DFT results

Formula & System & Functional & Remark & Infrared intensity (per cell, field normal to the surface) [km/mol] \\
\hline
alpha-cristobalite SiO2 (101) surface carrying 4.9 × 10¹⁴ single silanols/cm² & band of the bend of CH bonded to two C and Hf (the 4th highest in wavenumber of 5 such; 2 modes per cell) at the reacting site after the step O-Hf(C5H5)(NMe2)(OH)* + H2O → O-Hf(C5H5)(OH)2* + HNMe2 (earlier: HfCp(NMe2)3 binds at O-H and loses NMe2 as HNMe2, then H2O replaces the grafted group's NMe2 with OH, releasing HNMe2), in-plane cell area of 1.6 nm² & PBEsol & not checked against measurements; the product may have lower forms & 0.2 \\